Calculated properties

Calculations on an ordered monolayer of the carboxylic acid C13H26O2 (R-COOH → RCOO* + H*, R = dodecyl, H* on a surface anion) on uncoated GaN(10-10) substrate (3.04 molecules per nm², 1 per cell) with BEEF-vdW on rev-vdW-DF2 geometries (remark: not checked against measurements) yield an average reaction energy per adsorbate (uncoated surface and gas as reference, negative = favourable) of -3.94 eV. With HSE06-D3(BJ)//r2SCAN+rVV10, we obtain for the reaction Zn(C2H5)2(g) + H* → ZnC2H5* + C2H6(g) (exchange with a surface group; the molecule's C atom bonds to the surface group's H atom, and the rest of the molecule stays on the surface) at a surface N atom on hydrogen-covered AlN(000-1) (H on three top atoms in four, 1.00 nm² cell) (remark: its k-points omit Γ, so the gap may be too wide) a lowest unoccupied orbital energy of the slab on the vacuum scale after the step, once any gaseous product has left of -1.01 eV.